First-principles data

CuO, two-dimensional (2D) nanosheet; MACE-MPA-0 (machine-learned potential) (remark: without LO-TO splitting); maximum zone-center phonon frequency (no LO-TO splitting) 472 cm⁻¹
GeSi2O6 (space group C2), +1.5% biaxial strain in (010), no Poisson relaxation; PBE; conduction-band effective mass 0.55 mₑ
cubic KGeI3; r2SCAN+D3(BJ); conduction-band effective mass 0.07 mₑ
NaH (space group Fm-3m), ε_[001] = +1.2%, uniaxial; PBE+D3(BJ); lowest Γ-point phonon frequency excluding acoustic modes (imaginary reported as negative) 517.4 cm⁻¹; mean electronic dielectric constant ε∞ 3.140; long-wavelength refractive index n∞ averaged over polarisation directions 1.772; extraordinary minus ordinary refractive index 0.008 [experiment: unstrained NaH (B1, Fm-3m): refractive index = 1.47 (at 589 nm)]
SiGe (space group P3m1); Tersoff (force field); lowest Γ-point phonon frequency excluding acoustic modes (imaginary reported as negative) 55.81 cm⁻¹
BaPbHf2O6 (space group P4/mmm), at a pressure of 2.5 GPa; PBE; calculated Eg 3.50 eV
BN (space group Fmm2), under biaxial strain of +1.2% in the (010) plane; GW (G0W0 from PBE); calculated Eg 4.83 eV [experiment: unstrained BN (hexagonal, P63/mmc): band gap = 5.96 eV (indirect)]
RuCoNiGe6 (space group Imm2); PBE; calculated Eg 0.00 eV